Calculated properties

Formula & Functional & Remark & Result \\
\hline
Ti(0001) on MgO(110) (rock salt structure) & r²SCAN+rVV10 with HSE06 band edges & - & n-type barrier height 2.25 eV \\
rhombohedral Bi2GeTe4(0001) on a cubic SrTiO3(110) substrate & r²SCAN+rVV10 with HSE06 band edges & - & valence band offset E_v(Bi2GeTe4) − E_v(SrTiO3) 1.99 eV \\
hexagonal TaSi2(0001) on top of hexagonal V2AlC(0001) & r²SCAN+rVV10 & - & work of separation (WoS) 6.03 J/m^2; minimum atom–atom distance between film and substrate 2.55 angstrom; ΔΦ (TaSi2 relative to V2AlC) -0.56 eV \\
Cmcm TiSi2(021) on Pnma Sb2Se3(101) & r²SCAN+rVV10 & this method failed a lab check: work of separation & work of separation (WoS) 1.01 J/m^2 \\